| Formula | Symmetry | Functional | Result |
|---|---|---|---|
| MnBO3 | P2_1/m, no. 11 | r²SCAN+U | electron density of states mass 3.1 m_e; effective density of conduction states at 300 K 1.4e+20 per cm³; distance to the next conduction band of its spin 0.37 eV; hole mass 3.6 m_e; hole density of states mass 6.8 m_e; effective density of valence states at 300 K 4.5e+20 per cm³ |
| MgNa2SiO4 | Pc, no. 7 | r²SCAN | electron density of states mass 0.46 m_e; effective density of conduction states at 300 K 7.7e+18 per cm³; distance to the next conduction band 2.85 eV; hole mass 7.2 m_e; hole density of states mass 7.2 m_e; effective density of valence states at 300 K 4.8e+20 per cm³ |
| RbBiSeS | R3m | r²SCAN+rVV10 | electron density of states mass 0.31 m_e; effective density of conduction states at 300 K 4.3e+18 per cm³; distance to the next conduction band 1.42 eV; hole mass 1.6 m_e; hole density of states mass 10 m_e; effective density of valence states at 300 K 8.5e+20 per cm³ |
| Rb3NpO4(OH)2·3H2O | C2/c, no. 15 | r²SCAN | electron density of states mass 42 m_e; effective density of conduction states at 300 K 6.9e+21 per cm³; distance to the next conduction band 0.00 eV; hole mass 18 m_e; hole density of states mass 16 m_e; effective density of valence states at 300 K 1.7e+21 per cm³ |
| K2Y2ZrSe6 | C2/m | r²SCAN+rVV10 | electron density of states mass 1.2 m_e; effective density of conduction states at 300 K 3.5e+19 per cm³; distance to the next conduction band 0.26 eV; hole mass 0.66 m_e; hole density of states mass 1.3 m_e; effective density of valence states at 300 K 3.8e+19 per cm³ |
| LiBeH3 | P-1 | r²SCAN | electron density of states mass 2.1 m_e; effective density of conduction states at 300 K 7.6e+19 per cm³; distance to the next conduction band 0.31 eV; hole mass 1.8 m_e; hole density of states mass 5.3 m_e; effective density of valence states at 300 K 3.1e+20 per cm³ |
| Co2Sr2O5 | P1, no. 1 | r²SCAN+U | electron density of states mass 1.4 m_e; effective density of conduction states at 300 K 4.3e+19 per cm³; distance to the next conduction band of its spin 1.33 eV; distance to the conduction bottom of the other spin 0.55 eV; hole mass 5.7 m_e; hole density of states mass 2.8 m_e |
| KTlReF6 | P-31c | r²SCAN | electron density of states mass 1.5 m_e; effective density of conduction states at 300 K 4.5e+19 per cm³; distance to the next conduction band of its spin 0.17 eV; distance to the conduction bottom of the other spin 0.45 eV; hole mass 5.6 m_e; hole density of states mass 4.1 m_e |